Simulation summary

Within DFT-HSE06, hafnon (hafnium(IV) silicate) is found to have a complexity factor of the electrons in HSE06 of 9.4, an electron mass in HSE06, in the lightest direction of 1.53 mₑ, an electron mass in HSE06, in the heaviest direction of 23.21 mₑ, a least vertical distance from the electrons' band to the next, near its edge, in HSE06 of 0.00 eV, an assured complexity factor of the electrons in HSE06 of 8 and an assured density-of-states mass of the electrons in HSE06 of 8.56 mₑ.

rhombohedral VCrO3 in R3c, No. 161 was studied in r²SCAN+U, where its density equals 5.05 g/cm³ and its energy above competing phases equals 8 meV/atom.

monoclinic manganese(II) metasilicate (MnSiO3) in C2/c, No. 15 was studied in harmonic phonons (r²SCAN+U, with PBEsol+U's Born charges), where its lowest optical phonon at Γ (negative if imaginary) by r2SCAN+U equals 70 cm⁻¹, its highest phonon at Γ without the LO shift by r2SCAN+U equals 1034 cm⁻¹, its lowest phonon among the waves that double the cell (negative if imaginary) by r2SCAN+U equals -38 cm⁻¹, its most imaginary phonon (negative, or 0 if there is none) by r2SCAN+U equals -38 cm⁻¹ and its top of the phonon spectrum by r2SCAN+U equals 1097 cm⁻¹.

Within DFT-r2SCAN, hexagonal Al3AuNb2 in P63/mmc, No. 194 is found to have a shear modulus of 106 GPa and a Young's modulus of 262 GPa.

cubic Zn3Ni2Ge in Fd-3m, No. 227 was studied in linear response in r²SCAN, where its electron-phonon coupling λ equals 0.33.

rhombohedral ZnCd4Te5 in R3m, No. 160 was studied in derived from AMSET without the carriers' screening of phonons (r²SCAN's bands fitted to HSE06's, with spin-orbit coupling), and from the phonons' Boltzmann equation (r²SCAN+rVV10), where its peak figure of merit with electrons at 300 K for the calculated lattice equals 0.026.

monoclinic Cd2Si2AsP3 in C2, No. 5 was studied in r²SCAN's bands fitted to HSE06's (with spin-orbit coupling), where its band gap of the bands used, in HSE06 with spin-orbit coupling equals 1.90 eV.

Within DFT-PBEsol, Sc3Cu4Ge4 in Immm is found to have a density of 6.66 g/cm³, an energy above competing phases of -41 meV/atom and a states at Fermi level of 0.21 per eV per atom.

rhombohedral Bi8AuPt3 in R-3, No. 148 was studied in DFT-r2SCAN, where its bulk modulus equals 85 GPa.

Within r²SCAN, quasi-harmonic to first order, A15 Mo3Ge in Pm-3n is found to have a mean linear thermal expansion at 300 K by r2SCAN of 6.4 10⁻⁶/K, a mean linear thermal expansion from 300 to 1000 K by r2SCAN of 6.8 10⁻⁶/K, a mean Grüneisen parameter at 300 K by r2SCAN of 1.86 and a thermal pressure coefficient at 300 K by r2SCAN of 4.81 MPa/K.

CuZn2AlSe4 in I-42m was studied in Boltzmann equation in the hybrid HSE06, where its share of the lattice thermal conductivity that is tunnelling between modes at 300 K by the Boltzmann equation in HSE06 equals 1.67 %, its ratio of the best direction's lattice thermal conductivity to the worst's at 300 K by the Boltzmann equation in HSE06 equals 1.09, its lattice thermal conductivity in HSE06 at 300 K in the worst direction equals 7.45 W/(m K), its mean width of the phonons, as a share of their frequency, at 300 K by the Boltzmann equation in HSE06 equals 1.49 % and its mean lattice thermal conductivity at 300 K by the Boltzmann equation in HSE06 equals 7.68 W/(m K).

YV3O9 in P21/m was studied in DFT-HSE06, where its computed least direct gap equals 4.44 eV, its density equals 3.91 g/cm³ and its energy above competing phases equals 62 meV/atom.

monoclinic SnZnCu2Te3Se in Cm, No. 8 was studied in DFT-r2SCAN, where its density equals 5.90 g/cm³ and its cohesive energy equals 3.05 eV/atom.

Within r²SCAN+rVV10, from the optical spectrum, InTi3Se6 in Cm is found to have a plasma energy of the free electrons of 2.18 eV.

Within DFT-r2SCAN, CrTiN2 in R-3m is found to have a largest atomic moment of 2.23 μB, a magnetisation of 0.65 T, a size of the spin polarisation at Fermi level of 81 % and a lead of parallel spins over the best other order of 132 meV per magnetic atom.

rhombohedral MoV3O6 in R3, No. 146 (start: r²SCAN+U) was studied in spin-polarised G0W0@r²SCAN+U (with PBEsol+U's spin-orbit coupling added), where its band gap by G0W0 from r2SCAN+U with spin-orbit coupling equals 1.15 eV, its splitting of the conduction edge between the spins by G0W0 from r2SCAN+U with spin-orbit coupling equals 0.00 eV and its margin from the conduction edge up to the lowest empty d level by G0W0 from r2SCAN+U with spin-orbit coupling equals 0.00 eV.

rhombohedral Ti8C2N3 in R-3m, No. 166 (spin-orbit: if heavy) was studied in isotropic Eliashberg theory in r²SCAN, where its superconducting temperature by isotropic Eliashberg theory in r2SCAN, with any correction for spin-orbit coupling equals 0.0 K.

LiTl5O8 in F-43m was studied in DFT-HSE06, where its computed band gap equals 0.42 eV.

The (10-17) surface of rhombohedral Co2Fe5 in R-3m, No. 166 was studied in r²SCAN+rVV10, where its surface energy equals 3.00 J/m².

tetragonal GaAg2BSe4 in I-4, No. 82 was studied in DD-RSH-CAM with spin-orbit coupling, where its computed excess of the least direct gap over the band gap by DD-RSH-CAM equals 0.00 eV.

The (110) surface of orthorhombic Ru2NdB2 in Fddd, No. 70 was studied in DFT-r2SCAN, where its surface energy equals 1.94 J/m².

double perovskite OsLa2NaO6 was studied in r²SCAN with the gap of HSE06, with independent particles, where its film's extinction coefficient k at 193 nm equals 0.24 and its film's refractive index n at 193 nm equals 2.13.

Within HSEsol, CdAuO2 in P-1 is found to have a formation energy of -0.56 eV per atom.

hexagonal InPt2Y in P63/mmc, No. 194 was studied in DFT-r2SCAN, where its bulk modulus equals 135 GPa.

Within r²SCAN+U, tetragonal NbGaSr2O6 in I4/m, No. 87 is found to have a density of 5.87 g/cm³ and an energy above competing phases of -28 meV/atom.

Within DFT-r2SCAN, the (100) surface of TlCl in Pm-3m is found to have a surface energy of 0.18 J/m².

orthorhombic MgGe2O5 in Pbam, No. 55 was studied in r²SCAN with independent particles and HSE06's gap, where its Abbe number equals 54.7, its spread of the onset of absorption between polarisations equals 0.53 eV, its electronic permittivity by independent particles equals 3.31, its limiting solar efficiency of a film 500 nm thick equals 0.0 % and its absorption coefficient at 589 nm equals 0.00 per μm.

Ca3Al2O6 in I4/mmm was studied in DFT-r2SCAN, where its shear modulus equals 79 GPa and its Young's modulus equals 202 GPa. Experimentally, Ca3Al2O6 (Pa-3) has a Young's modulus of 145 GPa.

Within G0W0@r²SCAN (with r²SCAN's spin-orbit coupling added), pyroxene-type GaBiO3 is found to have a computed least direct gap by G0W0 with spin-orbit coupling of 3.38 eV and a computed excess of the least direct gap over the band gap by G0W0 with spin-orbit coupling of 0.08 eV.

The (101) surface of orthorhombic IrErGe in Pnma, No. 62 was studied in DFT-r2SCAN, where its surface energy equals 1.20 J/m².

orthorhombic IrLa2O6 in P212121, No. 19 was studied in DFT-r2SCAN, where its largest atomic moment equals 1.10 μB, its magnetisation equals 0.00 T and its lead of parallel spins over the best other order equals -17 meV per magnetic atom.

Within HSE06, with r²SCAN's spin-orbit correction, orthorhombic LiNaTe in Pnma, No. 62 (wavelength: 315, thickness: 2000, diameter: 80, bias: 5, gap: HSE06, bands: semilocal, hole mobility: 1) (remark: with an input set by hand) is found to have a computed band gap in the photodiode of 3.24 eV.